Computed values

Q: What does HSE06+D3 give for BrS [No. 41] (remark: without LO-TO splitting)?
A: The ω<sub>max</sub>(Γ) is 570 cm-1.

Q: What does DFT-PBEsol give for Sn5Ge4Si [R3m] (remark: without LO-TO splitting)?
A: The ω<sub>max</sub>(Γ) is 331 cm-1.

Q: What does DFT-PBEsol give for WRuIr2 [I-4m2] (on the lattice of WRuNi2) (remark: without LO-TO splitting)?
A: The ω<sub>max</sub>(Γ) is 256 cm-1.

Q: What does DFT-PBEsol give for L10 PtV (+2% (001) biaxial strain) (remark: without LO-TO splitting)?
A: The ω<sub>max</sub>(Γ) is 220 cm-1.